DFT (LDA) predicts that Na₂CuPS₄ [I4̄, tetragonal] has a second-order elastic constant C11 of 75.31 GPa, a second-order elastic constant C12 of 38.11 GPa, a second-order elastic constant C13 of 39.88 GPa, a second-order elastic constant C33 of 34.06 GPa and a second-order elastic constant C44 of 20.32 GPa.

DFT-r2SCAN gives Zr₂BiAsSe₂ [Cm, monoclinic] (remark: doubtful: the gap is so narrow that the bands may be crossed or inverted) a calculated bandgap of 0.02 eV.